Calculated properties

gaseous ReH2⁺, quintet, cation of: rhenium dihydride by ωB97M-V//ωB97X-D3(BJ) → spin-state splitting E<sub>el</sub>(septet) − E<sub>el</sub>(quintet) 0.40 eV
gaseous Mo(PF3), name: (trifluorophosphine)molybdenum by B2GP-PLYP-D3(BJ)//ωB97X-D3(BJ) (remark: a ground state's spin is unsure) → spin-state splitting E<sub>el</sub>(septet) − E<sub>el</sub>(quintet) 0.12 eV
gaseous Cr(OH)⁻, quintet, anion of: hydroxochromium by r²SCAN-D4//ωB97X-D3(BJ) → spin-state splitting E<sub>el</sub>(septet) − E<sub>el</sub>(quintet) 0.08 eV
gaseous CrMe⁻, quintet, anion of: methylchromium by ωB97M-V//ωB97X-D3(BJ) → spin-state splitting E<sub>el</sub>(septet) − E<sub>el</sub>(quintet) 0.31 eV